* Na3TaS2Se2 (Fmm2): r²SCAN+rVV10 average volume per atom 24.0 Å³/atom
* Hf4Au4InGa3 (#215), 1 GPa: PET-OMAD-S (machine-learned potential) lowest optical phonon frequency at Γ (imaginary shown as negative) 81.36 cm-1
* NaRa2O6I (#225): PBEsol me* 0.43 m₀
* Ca4As2BrI (#166), [11-20], [1-100] shear strain component = +4.5%: r²SCAN (remark: without LO-TO splitting) ω_max(Γ) 240 cm-1
* HfSnPt2Se8 (#10), -1.2% strain applied along the [100] axis: r²SCAN+D3(BJ) largest Se–ligand distance in the first coordination shell 2.692 Å, average transverse strain 0.344 %
* RbLiZnO2 (#119): PBEsol computed band-gap energy 2.27 eV
* HfRhCuZn (#119): PBEsol DOS near EF (about ±0.2 eV) 0.409 states/eV per atom, Fermi velocity averaged over the Fermi surface 2.464 10⁵ m/s, polycrystalline shear modulus in the Voigt-Reuss-Hill approximation 39.72 GPa, E_VRH 110.5 GPa, single-crystal elastic constant C11 180.1 GPa, single-crystal elastic constant C12 165.9 GPa
* KYS2 (#164): HSE06 density 3.040 g/cc, avg. NN distance rNN 2.880 Å, lattice constant a 4.002 Å, lattice constant c 7.567 Å, average nearest-neighbor distance at the 6-coordinate Y site 2.759 Å
* CoPtAl2 (P21): TM total magnetic moment per atom 0.26 μB per atom
* CuIn2PSe2 (#119): BLYP+SOC lowest optical phonon frequency at Γ (imaginary shown as negative) 51.79 cm-1
* ordered PbSe0.75Te0.25 (#65): r²SCAN-L ΔEf -0.63 eV atom⁻¹
* PdNiSn4 (R-3m), on the lattice of CoNiSn4: PBEsol lowest optical phonon frequency at Γ (imaginary shown as negative) 68.72 cm-1
* MgCdZnO3 (#164): r²SCAN lowest optical phonon frequency at Γ (imaginary shown as negative) 60.02 cm-1, mean high-frequency relative permittivity 4.441, directionally averaged long-wavelength refractive index 2.107
* LiAgGa2S4 (#121): r²SCAN max. Γ phonon freq. (computed cell) 394.1 cm-1
* gallium(II) sulfide (#160), -1.5% (0001) biaxial strain: HSE06+D3(BJ) computed smallest direct gap 3.183 eV [measured: unstrained GaS (P63/mmc): smallest direct gap 2.83 eV (single crystal, 298 K, peak position, possibly excitonic, reflection peak)]
* BaBO3 (#1): LDA average volume per atom 14.7 Å³/atom
* LaGeNO2 (#74): LDA computed smallest direct gap 1.079 eV
* ZrPtAl (#194): AM05 DOS near EF (about ±0.2 eV) 0.618 states/eV per atom
* W3Fe5 (#123), 1.5 GPa: PBEsol total magnetic moment per atom 1.12 μB per atom
* Mo2AlC MAX phase: PBEsol+DMFT largest long-lived d-shell local moment in the paramagnetic state 0.074 μ_B, largest instantaneous d-shell magnetic moment 1.744 μ_B, ratio of the quasiparticle effective mass to the band mass 1.105
* SrCdS2O8 (#148), cell parameters taken from SrMgS2O8: PBEsol lowest optical phonon frequency at Γ (imaginary shown as negative) 89.06 cm-1, mean high-frequency relative permittivity 3.107, directionally averaged long-wavelength refractive index 1.763, birefringence n∥ − n⊥ relative to the optic axis -0.013
* HfSi2C3 (P3m1): WC ΔEf -0.09 eV atom⁻¹
* MgZn6Te7 (#160): PET-OMat-S (machine-learned potential) lowest optical phonon frequency at Γ (imaginary shown as negative) 19.41 cm-1, direction-averaged lattice contribution to the thermal conductivity at room temperature 10.23 W m⁻¹ K⁻¹, lattice thermal conductivity κ⊥ (normal to c) at room temperature 10.31 W m⁻¹ K⁻¹, c-axis κ_lat at room temperature 10.07 W m⁻¹ K⁻¹, average lattice thermal conductivity of the isotopically pure crystal at room temperature 10.53 W m⁻¹ K⁻¹
* YHCl2 (#194): TM me* 0.90 m₀